TbAsO₄ in I4₁/amd, No. 141 | r²SCAN | ω_max 941 cm^-1 | maximum ωLO(Γ) 935 cm^-1 | mean vibrational frequency 389 cm^-1 | Debye temperature from the mean phonon frequency 746 K | largest gap in the phonon spectrum 261 cm^-1 | ZPVE 72.4 meV atom⁻¹
MgCoF6 in R-3 | r2SCAN+U | ω_max 711 cm^-1 | maximum ωLO(Γ) 711 cm^-1 | mean vibrational frequency 341 cm^-1 | Debye temperature from the mean phonon frequency 654 K | largest gap in the phonon spectrum 48 cm^-1 | ZPVE 63.4 meV atom⁻¹
CuIn₃P₂S₂ in P4̄m2, No. 115 | r²SCAN (remark: may be too low, without LO-TO splitting) | ω_max 351 cm^-1
V₇O₁₃ in P1̄, No. 2 | r2SCAN+U (remark: has imaginary modes; may be too low, without LO-TO splitting) | ω_max 773 cm^-1
AlPSe in C2/m, No. 12 | r2SCAN+rVV10 | ω_max 516 cm^-1 | mean vibrational frequency 237 cm^-1 | Debye temperature from the mean phonon frequency 455 K | largest gap in the phonon spectrum 18 cm^-1 | ZPVE 44.1 meV atom⁻¹ | cv at 298 K 0.479 kJ/(kg K)
double perovskite NaLa₂IrO₆ | r²SCAN | ω_max 680 cm^-1 | mean vibrational frequency 307 cm^-1 | Debye temperature from the mean phonon frequency 589 K | largest gap in the phonon spectrum 69 cm^-1 | ZPVE 57.1 meV atom⁻¹ | cv at 298 K 0.344 kJ/(kg K)
A15 Nb₃Pt | r²SCAN | ω_max 282 cm^-1 | mean vibrational frequency 140 cm^-1 | Debye temperature from the mean phonon frequency 269 K | largest gap in the phonon spectrum 0 cm^-1 | ZPVE 26.1 meV atom⁻¹ | cv at 298 K 0.202 kJ/(kg K)
Mg₂Sn₂As₃P in C2, No. 5 | r2SCAN+rVV10 | ω_max 360 cm^-1 | maximum ωLO(Γ) 360 cm^-1 | mean vibrational frequency 189 cm^-1 | Debye temperature from the mean phonon frequency 363 K | largest gap in the phonon spectrum 21 cm^-1 | ZPVE 35.2 meV atom⁻¹